First-principles data

rhombohedral barium titanium oxide [R3m], As at the O position (AsO); DD-RSH-CAM; d_min(As–O), q = +7 1.68 Å; As displacement from the ideal lattice site, charge state +7 1.13 Å